First-principles data

* Cu2Sb (P4/nmm): the Boltzmann equation for a metal (r²SCAN, scaled by Ziman's formula, with PBEsol's spin-orbit correction) r2SCAN Ziman electron-phonon resistivity at 77 K, SOC-corrected where applicable 1.92 μΩ·cm
* TlSn2Te3 (P-3m1), spin-orbit: if heavy: the Boltzmann equation for a metal (r²SCAN, scaled by Ziman's formula, with PBEsol's spin-orbit correction) r2SCAN Ziman electron-phonon resistivity at 77 K, SOC-corrected where applicable 26.89 μΩ·cm
* PdTl2 (I4/mcm): the Boltzmann equation for a metal (r²SCAN, scaled by Ziman's formula, with PBEsol's spin-orbit correction) r2SCAN Ziman electron-phonon resistivity at 77 K, SOC-corrected where applicable 9.42 μΩ·cm
* YTa2Ga4 (I4/mmm): the Boltzmann equation for a metal (r²SCAN, scaled by Ziman's formula, with PBEsol's spin-orbit correction) r2SCAN Ziman electron-phonon resistivity at 77 K, SOC-corrected where applicable 6.05 μΩ·cm
* Zr2Ta2C3 (R-3m), spin-orbit: if heavy: the Boltzmann equation for a metal (r²SCAN, scaled by Ziman's formula, with PBEsol's spin-orbit correction) r2SCAN Ziman electron-phonon resistivity at 77 K, SOC-corrected where applicable 1.86 μΩ·cm
* ScHfRuRh (F-43m), spin-orbit: if heavy: the Boltzmann equation for a metal (r²SCAN, scaled by Ziman's formula, with PBEsol's spin-orbit correction) r2SCAN Ziman electron-phonon resistivity at 77 K, SOC-corrected where applicable 1.24 μΩ·cm
* TaMo (Cmmm): the Boltzmann equation for a metal (r²SCAN, scaled by Ziman's formula, with PBEsol's spin-orbit correction) r2SCAN Ziman electron-phonon resistivity at 77 K, SOC-corrected where applicable 1.01 μΩ·cm
* PtAg2 (Immm), spin-orbit: if heavy: the Boltzmann equation for a metal (r²SCAN, scaled by Ziman's formula, with PBEsol's spin-orbit correction) r2SCAN Ziman electron-phonon resistivity at 77 K, SOC-corrected where applicable 0.81 μΩ·cm
* HfZrW4 (F-43m): the Boltzmann equation for a metal (r²SCAN, scaled by Ziman's formula, with PBEsol's spin-orbit correction) r2SCAN Ziman electron-phonon resistivity at 77 K, SOC-corrected where applicable 1.64 μΩ·cm
* AcIr2Al5 (Immm): the Boltzmann equation for a metal (r²SCAN, scaled by Ziman's formula, with PBEsol's spin-orbit correction) r2SCAN Ziman electron-phonon resistivity at 77 K, SOC-corrected where applicable 5.07 μΩ·cm
* Ti3TaC (C2/m): the Boltzmann equation for a metal (r²SCAN, scaled by Ziman's formula, with PBEsol's spin-orbit correction) r2SCAN Ziman electron-phonon resistivity at 77 K, SOC-corrected where applicable 24.61 μΩ·cm
* Sc3Te2S2 (R-3m), spin-orbit: if heavy: the Boltzmann equation for a metal (r²SCAN, scaled by Ziman's formula, with PBEsol's spin-orbit correction) r2SCAN Ziman electron-phonon resistivity at 77 K, SOC-corrected where applicable 12.44 μΩ·cm
* Sc6BeTe2 (P-62m): the Boltzmann equation for a metal (r²SCAN, scaled by Ziman's formula, with PBEsol's spin-orbit correction) r2SCAN Ziman electron-phonon resistivity at 77 K, SOC-corrected where applicable 24.81 μΩ·cm
* HfTaC2 (R-3m): the Boltzmann equation for a metal (r²SCAN, scaled by Ziman's formula, with PBEsol's spin-orbit correction) r2SCAN Ziman electron-phonon resistivity at 77 K, SOC-corrected where applicable 2.15 μΩ·cm
* NbIrSi (Pnma): the Boltzmann equation for a metal (r²SCAN, scaled by Ziman's formula, with PBEsol's spin-orbit correction) r2SCAN Ziman electron-phonon resistivity at 77 K, SOC-corrected where applicable 8.54 μΩ·cm
* ZrTa3C4 (I4/mmm): the Boltzmann equation for a metal (r²SCAN, scaled by Ziman's formula, with PBEsol's spin-orbit correction) r2SCAN Ziman electron-phonon resistivity at 77 K, SOC-corrected where applicable 3.43 μΩ·cm
* BiSc3Te2 (R-3m), spin-orbit: if heavy: the Boltzmann equation for a metal (r²SCAN, scaled by Ziman's formula, with PBEsol's spin-orbit correction) r2SCAN Ziman electron-phonon resistivity at 77 K, SOC-corrected where applicable 5.50 μΩ·cm
* Sc3Ir3Ge2B (P-62m): the Boltzmann equation for a metal (r²SCAN, scaled by Ziman's formula, with PBEsol's spin-orbit correction) r2SCAN Ziman electron-phonon resistivity at 77 K, SOC-corrected where applicable 5.26 μΩ·cm
* Ta2NbC2 (C2/c): the Boltzmann equation for a metal (r²SCAN, scaled by Ziman's formula, with PBEsol's spin-orbit correction) r2SCAN Ziman electron-phonon resistivity at 77 K, SOC-corrected where applicable 2.84 μΩ·cm
* MgAg6Sn (P4/mmm): the Boltzmann equation for a metal (r²SCAN, scaled by Ziman's formula, with PBEsol's spin-orbit correction) r2SCAN Ziman electron-phonon resistivity at 77 K, SOC-corrected where applicable 1.79 μΩ·cm
* Sc2SbS (R-3m): the Boltzmann equation for a metal (r²SCAN, scaled by Ziman's formula, with PBEsol's spin-orbit correction) r2SCAN Ziman electron-phonon resistivity at 77 K, SOC-corrected where applicable 5.34 μΩ·cm
* LiPd8Sb2 (Immm): the Boltzmann equation for a metal (r²SCAN, scaled by Ziman's formula, with PBEsol's spin-orbit correction) r2SCAN Ziman electron-phonon resistivity at 77 K, SOC-corrected where applicable 2.27 μΩ·cm
* Sr2PtGa (Amm2), spin-orbit: if heavy: the Boltzmann equation for a metal (r²SCAN, scaled by Ziman's formula, with PBEsol's spin-orbit correction) r2SCAN Ziman electron-phonon resistivity at 77 K, SOC-corrected where applicable 6.82 μΩ·cm
* ordered Hf0.25Ti0.75N (Cmmm): the Boltzmann equation for a metal (r²SCAN, scaled by Ziman's formula, with PBEsol's spin-orbit correction) r2SCAN Ziman electron-phonon resistivity at 77 K, SOC-corrected where applicable 2.25 μΩ·cm